* amorphous SiO₂ with 4.1 OH per 100 Å² of surface, MoCl5 adsorbed on a full inhibitor layer of trimethoxy(phenyl)silane (bound by SiPh(OMe)3 + H* → SiC8H11O2* + CH4O; 2.1 per nm²), 1.45 nm² cell: transition-state theory on r²SCAN+rVV10 (remark: not checked against measurements; one patch of a glass that a learned potential made; the slab has a lower form; with estimated vibrations) kB T² d ln k_des/dT for molecular desorption at 400 °C 0.53 eV, lg(A/s⁻¹) for desorption of the undissociated molecule, T = 400 °C 16.5, log10 of the first-order rate constant for molecular desorption in s⁻¹ at 250 °C 11.4, log10 of the first-order rate constant for molecular desorption in s⁻¹ at 400 °C 12.6